Computed values

Task: estimate the RPBE result for F diffusion along the coincidence interface of Ru(0001) with Ti-terminated TiN(111) (matched at 16:13 surface cells, rotated by 13.9°, TiN strained by 0.3% and 0.3%) (remark: the same calculation in r2SCAN missed its lab check; an idealized interface).
Answer: Q along [2-1-10] (formation + migration) 1.81 eV, Q along [01-10] (formation + migration) 1.81 eV, activation energy difference relative to bulk diffusion, along the easiest direction -0.14 eV and activation energy in the easiest direction minus the bulk value, plus the segregation energy -3.37 eV

Q: What does binary-encounter-Bethe (BEB) theory on G0W0 levels//ωB97X-D3(BJ) give for gaseous Ti(C5Me5) (name: (pentamethylcyclopentadienyl)titanium) (remark: not checked against measurements; a ground state's spin is unsure)?
A: The Maxwellian electron-impact ionization rate coefficient at Te = 2 eV is 3.9e-15 m³/s, the Maxwellian electron-impact ionization rate coefficient at Te = 3 eV is 1.6e-14 m³/s, the Maxwellian electron-impact ionization rate coefficient at Te = 5 eV is 6.7e-14 m³/s and the Maxwellian electron-impact ionization rate coefficient at Te = 10 eV is 2.7e-13 m³/s.

Q: What does harmonic transition-state theory on rev-vdW-DF2 give for the reaction Al(N(CH3)2)I2* → Al(N(CH3)2)I* + I* on Al/Cu-terminated θ-CuAl2(101) (remark: this method missed its lab check on barriers)?
A: The log10 of the forward rate coefficient in s⁻¹ at 200 °C is 11.4, the log10 of the forward rate coefficient in s⁻¹ at 300 °C is 11.6, the log10 of the forward rate coefficient in s⁻¹ at 400 °C is 11.8, the log10 of the reverse reaction rate per site in s⁻¹ at unit coverages and 300 °C is 11.4 and the log10 of the reactive sticking coefficient at 300 °C is 0.0.

Task: estimate the binary-encounter-Bethe (BEB) theory on G0W0 levels//ωB97X-D3(BJ) result for gaseous PH2(OiPr) (name: isopropoxyphosphine) (remark: not checked against measurements).
Answer: Maxwellian electron-impact ionization rate coefficient at Te = 2 eV 3e-16 m³/s, Maxwellian electron-impact ionization rate coefficient at Te = 3 eV 2.6e-15 m³/s, Maxwellian electron-impact ionization rate coefficient at Te = 5 eV 1.8e-14 m³/s and Maxwellian electron-impact ionization rate coefficient at Te = 10 eV 9.8e-14 m³/s

Task: estimate the HSE result for Zn on Ga's site next to interstitial F in wurtzite GaN (space group P63mc) (charge -1, spin 1/2, about Cs symmetry, nucleus: Ga with 4 N at 1.94 to 1.96 Å, 1.94 Å from the atom with the most spin, mean of 2 alike).
Answer: e²qQ/h for ⁶⁹Ga 18.9 MHz, EFG asymmetry (Vxx − Vyy)/Vzz 0.66, ∫(ρ↑ − ρ↓) dV over the atom's Voronoi cell -0.007 electrons, PAW-sphere s spin population of the atom -0.004 electrons, atomic p spin population ρp (PAW sphere) -0.010 electrons and d-orbital spin population in the atom's PAW sphere 0.004 electrons

Q: What does RPBE give for interstitial C atom at a prismatic edge dislocation with b = 1/3⟨11-20⟩ in cobalt (space group P6₃/mmc, hexagonal) (b = 1/3⟨11-20⟩, ξ ∥ [0001], gliding on (1-100), periodic images of the defect 8.2 Å apart along the line) (remark: the same calculation in r2SCAN missed its lab check in other metals)?
A: The dislocation binding energy Eb (Eb > 0 means attraction) is 0.49 eV.

Q: What does RPBE//rev-vdW-DF2 give for H loss from Si₃H₈* to give SiH₃SiH₂SiH₂* and H* on the Si-terminated (111) facet of NiSi₂ already carrying 15.6 Ni adatoms per nm² (1.15 nm² surface supercell)?
A: The ETS − E(gas-phase reactant) is -1.55 eV.

Task: estimate the PBEsol ΔSCF on r²SCAN+rVV10 geometries result for an N atom (in CH5InN; bonded to 2 H and In; accepting an H bond from O) of the adsorbed product of the step O-InMe2* + NH3 → O-InMe(NH2)* + CH4 (earlier: InMe3 binds at O-H and loses Me as CH4) on (101) surface of α-cristobalite SiO₂ with a single-silanol density of 4.9 nm⁻² (adsorbed at an areal density of 0.61/nm²) (remark: its lab check passed, but had no case like this; the product may have lower forms).
Answer: N 1s binding energy (referenced to the vacuum level of the adsorbate-free surface, calibrated to one measured line) 404.40 eV